amorphous HfO2 with 6.7 OH per nm², HfCl4 adsorbed on a full inhibitor layer of bis(dimethylamino)dimethylsilane (bound by SiMe2(NMe2)2 + H* → SiC4H12N* + C2H7N; 1.7 per nm²), 1.19 nm² cell, gas at 10 Pa
functional: transition-state theory on HSE06-D3(BJ)//r2SCAN+rVV10
remark: not checked against measurements; one patch of a glass that a learned potential made; with estimated vibrations
log10 of the fractional coverage of physisorbed or chemisorbed intact molecules in equilibrium with the gas at 250 °C, not counting reactions: 0.0